DFT results

| formula | space group | case | theory | remark | isotropic ⁹¹Zr HFCC [MHz] |
|---|---|---|---|---|---|
| m-ZrO2 | - | N-H pair (N(O)–H(i)), charge +1, spin 1/2, on the O site with 3 Zr at a mean 2.09 Å, about C1 symmetry, nucleus: Zr with 6 O at 2.05 to 2.23 Å and 1 N at 2.37 Å, 2.37 Å from the atom with the most spin | HSE06 | this charge is never the stable one; the isotropic part is numerically unsure by about 3 MHz; the isotropic part lacks core polarization | -5.74 |
| ordered Hf0.5Zr0.5O2 | Pc, no. 7 | H at an interstitial site (H(i)), polar orthorhombic phase, Hf and Zr in alternate (001) planes, charge 0, spin 1/2, about C1 symmetry, nucleus: Zr with 7 O at 2.05 to 2.25 Å, 3.53 Å from the atom with the most spin | DD-PBE0 on HSE06 geometries | hardly checked against measurements for such a metal; this charge is never the stable one; much of the isotropic part may be the PAW potential's error; the isotropic part is numerically unsure by about 3 MHz; the orbital term is left out, and may be large; the isotropic part lacks core polarization | -13.2 |
| zircon-type ZrSiO4 | - | vacancy on the O sublattice (VO), charge -1, spin 1/2, about Cs symmetry, nucleus: Zr with 7 O at 2.21 to 2.37 Å, with the most spin | DD-PBE0 on HSE06 geometries | hardly checked against measurements for such a metal; much of the isotropic part may be the PAW potential's error; the isotropic part is numerically unsure by about 3 MHz; the orbital term is left out, and may be large; the isotropic part lacks core polarization | 150 |